Calculations on the neutral Y vacancy (V_Y) in YCoBN in No. 129 (32-atom supercell) with hybrid DFT (HSE06) yield a density of states within about 0.4 eV of the Fermi level of 0.268 states/eV per atom.

With r2SCAN-L, we obtain for Ru₄Ni₃PtAl₈ in No. 139 a density of states within about 0.4 eV of the Fermi level of 0.251 states/eV per atom.

With r2SCAN+rVV10, we obtain for Fe incorporated on the Al sublattice (Fe_Al) in Ti₂AlC MAX phase in No. 194 (sublattice concentration 1/8) a density of states within about 0.4 eV of the Fermi level of 0.468 states/eV per atom, a spin polarisation near the Fermi level of -2.56 %, a net spin moment of the cell of 2.033 μB and a largest spin moment on one atom of 2.982 μB.

With DFT (r2SCAN), we obtain for Ca incorporated on the Sr sublattice (Ca_Sr) in SrIrGe₂ in No. 15 (sublattice concentration 1/8) a density of states within about 0.4 eV of the Fermi level of 0.437 states/eV per atom.

Calculations on NbNi₃ in No. 194 with hybrid DFT (HSE06) yield a density of states within about 0.4 eV of the Fermi level of 0.337 states/eV per atom, a shear modulus (Hill average) of 101.9 GPa, a Young's modulus (Hill average) of 266.5 GPa, an elastic constant C11 of 409.9 GPa, an elastic constant C12 of 156.6 GPa and an elastic constant C13 of 138.6 GPa.

Calculations on Ca₂MgAu₄Ga₃ in No. 115 with DFT (LDA) yield a density of states within about 0.4 eV of the Fermi level of 0.444 states/eV per atom.

Calculations on Si incorporated on the Ge sublattice (Si_Ge) (next to 2 Co and 4 Fe) in Fe₅CoGe₆ in No. 10 (sublattice concentration 1/12) with BEEF-vdW yield a density of states within about 0.4 eV of the Fermi level of 0.757 states/eV per atom, a spin polarisation near the Fermi level of -41.20 %, a net spin moment of the cell of 13.04 μB and a largest spin moment on one atom of 1.621 μB.

With MS-PBEl, we obtain for Fe₁₃Ge₃ in No. 221 a density of states within about 0.4 eV of the Fermi level of 0.755 states/eV per atom, a spin polarisation near the Fermi level of -33.91 % and a largest spin moment on one atom of 2.643 μB.

Calculations on InAu₅Sb₂ in No. 11 with HSE12s yield a density of states within about 0.4 eV of the Fermi level of 0.298 states/eV per atom.

Calculations on SnGe₃ in No. 63 with DFT-PBEsol yield a density of states within about 0.4 eV of the Fermi level of 0.072 states/eV per atom.

Calculations on a neutral interstitial H atom (Hᵢ) in YSc₂InN in No. 123 (30-atom supercell) with optB88-vdW yield a density of states within about 0.4 eV of the Fermi level of 0.467 states/eV per atom.

Calculations on Ag incorporated on the Au sublattice (Ag_Au) in Ca₄AuGa₃ in No. 25 (sublattice concentration 1/4) with DFT (r2SCAN) yield a density of states within about 0.4 eV of the Fermi level of 0.612 states/eV per atom.